Calculated properties

crystal & space group & system & theory & remark & ω_max(Γ) [cm⁻¹] \\
\hline
MoN3W2 & Amm2 & - & BLYP & without LO-TO splitting & 530 \\
Al5Cu & P-3m1 & -3% [0001] uniaxial strain & DFT-PBEsol & without LO-TO splitting & 346 \\
Ni3CuAl4 & P4/mmm & - & EAM (force field) & without LO-TO splitting & 327 \\
PtNi4Si10 & R-3m & - & SevenNet-0 (machine-learned potential) & without LO-TO splitting & 358 \\